compound  symmetry  case  theory  remark  result
monoclinic TlCaSbBr2Cl4  C2, no. 5  -  r2SCAN  -  volume 34 Å³ per atom
rhombohedral TaAgCl6  R-3, no. 148  at 1.5 GPa  HSE06  -  volume 25 Å³ per atom
Co3Pt3Ni2  Fmmm  -  EAM (force field)  doubtful: the cell and its end members may not have kept one structure  energy of mixing from Co3Ni and Pt3Ni in the Pm-3m structure -96.08 meV/atom
tetragonal Ga2AuBaSi  I4mm, no. 107  -  r2SCAN  -  resistivity times mean free path, ρλ (along c) 33.54 10⁻¹⁶ Ω m²
trigonal Zn2Pt2LaCa  P-3m1, no. 164  lattice parameters set to SrLaPt2Zn2 values  PBEsol+SOC  doubtful  density of states within about 0.2 eV of the Fermi level 0.592 states/eV per atom
monoclinic ordered MgS0.6Se0.4  Cm, no. 8  +1.2% isotropic strain within the (001) plane  HSE06  -  calculated band gap 3.9 eV
tetragonal BiScSr2O6  I4/m, no. 87  -  r2SCAN  -  static dielectric constant 24
monoclinic Al4AgCu3Mg4  P2/m, no. 10  -  PBEsol  -  density of states within about 0.4 eV of the Fermi level 0.269 states/eV per atom; shear modulus (Hill average) 51.97 GPa; Young's modulus (Hill average) 129.9 GPa; highest zone-centre vibration of the computed cell 425.8 cm⁻¹; energy of mixing from MgCuAl and MgAgAl in the Imma structure 4.554 meV/atom; Poisson's ratio (Hill average) 0.250
hexagonal Ag2Nb  P6/mmm, no. 191  -  r2SCAN  -  lattice constant a 4.690 Å; lattice constant c 2.699 Å; density 9.968 g/cm³; mean distance to the nearest neighbour 2.699 Å; mean distance from Ag to its 11 nearest neighbours 2.879 Å
AlPSe4  I-4  -  PBEsol  -  bulk modulus 21 GPa
tetragonal Li5PS  P4/mmm, no. 123  uniaxial strain ∥ [001]: +1.6%, transverse dimensions constant  r²SCAN+D3(BJ)-ATM  -  static dielectric constant 14
triclinic Ca8BaAs5P  P1, no. 1  -  PBEsol  -  static dielectric constant 17
orthorhombic TiSi3O8  Pmmm, no. 47  -  PBEsol  -  calculated band gap 1.1 eV
tetragonal Co3SiAl2  P4/mmm, no. 123  -  HSE12  doubtful  bulk modulus 147 GPa
YInF4  C2/c  -  PBEsol  -  volume 19 Å³ per atom
orthorhombic BeNa2S2  Ibam, no. 72  -  optB88-vdW  -  mean electron effective mass 0.31 electron masses